First-principles data

CsYCdI6 [P312]; DFT-PBEsol; shear modulus (Hill average): 3.38 GPa; Young's modulus (Hill average): 9.14 GPa; elastic constant C11: 18.45 GPa; elastic constant C12: 9.01 GPa; elastic constant C13: 8.23 GPa
BaCaAuAs [F-43m]; PET-OMAD-S (machine-learned potential); shear modulus (Hill average): 16.69 GPa; Young's modulus (Hill average): 44.61 GPa; elastic constant C11: 91.36 GPa; elastic constant C12: 22.59 GPa; elastic constant C44: 9.81 GPa; Poisson's ratio (Hill average): 0.337
Ta4SiC2As [P-6m2]; PET-OMat-S (machine-learned potential); shear modulus (Hill average): 115.2 GPa; Young's modulus (Hill average): 292.0 GPa; elastic constant C11: 313.8 GPa; elastic constant C12: 104.0 GPa; elastic constant C13: 178.7 GPa; elastic constant C33: 363.2 GPa
BaBi2O6 [P-31m]; PET-OMat-S (machine-learned potential); shear modulus (Hill average): 27.87 GPa; Young's modulus (Hill average): 73.21 GPa; elastic constant C11: 139.3 GPa; elastic constant C12: 73.00 GPa; elastic constant C13: 37.12 GPa; elastic constant C33: 69.85 GPa
Mg2NiN2 [Fmmm]; SevenNet-l3i5 (machine-learned potential); shear modulus (Hill average): 44.71 GPa; Young's modulus (Hill average): 117.0 GPa; highest zone-centre vibration of the computed cell: 706.2 cm⁻¹; Poisson's ratio (Hill average): 0.308; longitudinal speed of sound in a polycrystal: 6.453 km/s; transverse speed of sound in a polycrystal: 3.398 km/s
Sc2InYN4 [P2/m]; DFT (LDA); shear modulus (Hill average): 133.2 GPa; Young's modulus (Hill average): 328.3 GPa; Poisson's ratio (Hill average): 0.232; longitudinal speed of sound in a polycrystal: 7.925 km/s; transverse speed of sound in a polycrystal: 4.682 km/s
Y2Fe4SiGe3 [Amm2]; PET-OMat-S (machine-learned potential); shear modulus (Hill average): 58.38 GPa; Young's modulus (Hill average): 149.8 GPa; highest zone-centre vibration of the computed cell: 391.6 cm⁻¹; energy of mixing from YFe2Ge2 and YFe2Si2 in the I4/mmm structure: 1.550 meV/atom; Poisson's ratio (Hill average): 0.283; longitudinal speed of sound in a polycrystal: 5.330 km/s
MgSnP2 [I-42d]; PET-OMAD-S (machine-learned potential); shear modulus (Hill average): 25.72 GPa; Young's modulus (Hill average): 67.24 GPa; elastic constant C11: 79.82 GPa; elastic constant C12: 45.91 GPa; elastic constant C13: 48.21 GPa; elastic constant C33: 79.01 GPa